First-principles data

According to PET-OMat-S+D3(BJ) (machine-learned potential), tetragonal Ag2HgGeTe4 [I-42m, #121] has a volume per atom of 32 Å³/atom.
At the DFT (PBEsol) level, Zn3Ga2O6 [R3m] shows a single-crystal elastic constant C13 of 111.2 GPa, a single-crystal elastic constant C33 of 282.8 GPa, a single-crystal elastic constant C44 of 46.96 GPa, a polycrystalline Poisson's ratio ν (Hill average) of 0.368, a longitudinal sound velocity vl (polycrystalline) of 6.311 km/s and an isotropic aggregate VS of 2.885 km/s.
According to DFT (r2SCAN), tetragonal VIr5 [P4/mmm, #123] has a volume per atom of 14 Å³/atom.
According to DFT (PBEsol), orthorhombic Zn5TeSe4 [Immm, #71] has a volume per atom of 19 Å³/atom.
At the PBEsol+DMFT level, rhombohedral Pd3S2 [R32, #155] shows a largest screened d-shell local moment in the paramagnetic phase of 0.038 Bohr magnetons, a highest instantaneous on-site magnetic moment of the d electrons of 0.860 Bohr magnetons and a mass enhancement factor of 1.098.
According to mBEEF, marcasite FeS2 [Pnnm, #58] has a calculated bandgap of 1.8 eV.
According to hybrid DFT (HSE06), cubic Cs2AgRhCl6 [Fm-3m, #225] has a calculated minimum direct energy gap of 2.132 eV.
At the optB88-vdW level, hexagonal Ti4ZnInN2 [P-6m2, #187] shows an enthalpy of formation of -1.3 eV atom⁻¹.
At the rVV10 level, rhombohedral CoRh3O8 [R-3m, #166] (remark: doubtful) shows a polycrystalline shear modulus in the Voigt-Reuss-Hill approximation of 33.09 GPa, a VRH-averaged elastic modulus E of 87.32 GPa, a single-crystal elastic constant C11 of 294.1 GPa, a single-crystal elastic constant C12 of 105.5 GPa, a single-crystal elastic constant C13 of 31.23 GPa and a single-crystal elastic constant C33 of 55.30 GPa.
At the PET-OMat-S (machine-learned potential) level, rhombohedral Pb2Ge2STe3 [R3m, #160] (+2.4% isotropic strain within the (0001) plane) (remark: without LO-TO splitting) shows an ω_max(Γ) of 187 cm-1.
At the DFT (r2SCAN) level, cubic SnSTe [F-43m, #216] (remark: without LO-TO splitting) shows an ω_max(Γ) of 300 cm-1.
According to DFT (r2SCAN), orthorhombic IrCu3 [Pmmm, #47] (constrained to the IrRh3 lattice) has an average nearest-neighbor distance ⟨dNN⟩ of 2.677 Å and a ⟨d⟩ from the Cu site to its 12 NNs of 2.696 Å.
At the r2SCAN0 level, HgMgSe2 [Pmc21] shows a calculated bandgap of 2.5 eV.
At the DFT (PBEsol) level, orthorhombic WNb2C3 [Amm2, #38] (constrained to the WMo2C3 lattice) shows a bulk resistivity at room temperature of 29 μΩ·cm.
At the PET-OMAD-S (machine-learned potential) level, rhombohedral InAl5N6 [R3, #146] shows a volume per atom of 11 Å³/atom.
According to DFT (PBEsol), chalcopyrite ZnSiN2 (under an applied pressure of 1.5 GPa) has a volume per atom of 10 Å³/atom.
According to DFT-LDA, tetragonal RuWO4 [I4_1md, #109] has an enthalpy of formation of -2.1 eV atom⁻¹.
According to DFT (PBEsol), orthorhombic K2PtS2 [Cmc2_1, #36] has an enthalpy of formation of -1.0 eV atom⁻¹.
At the DFT (PBEsol) level, MoPt2-type CrNi2 [Immm, #71] shows a bulk modulus of 259 GPa.
At the optB88-vdW level, monoclinic CuCdAlS3 [Cm, #8] shows a calculated minimum direct energy gap of 0.798 eV.
According to DFT (r2SCAN), triclinic Na2HgCl3I [P1, #1] (constrained to the Ag2HgCl3I lattice) has an average nearest-neighbor distance ⟨dNN⟩ of 2.591 Å and a ⟨d⟩ from the Na site to its 4 NNs of 2.747 Å.
At the SevenNet-0 (machine-learned potential) level, cubic Ba2ZrSnO6 [Fm-3m, #225] shows a highest zone-center phonon frequency of the computed cell of 725.9 cm-1.
At the DFT-LDA level, tetragonal Na3Hg2In3Te8 [P-4, #81] shows a mh* (harmonic average over directions) of 0.213 m₀.
According to SevenNet-0 (machine-learned potential), tetragonal Zr4RuPd [P4/mmm, #123] has a bulk modulus of 123 GPa.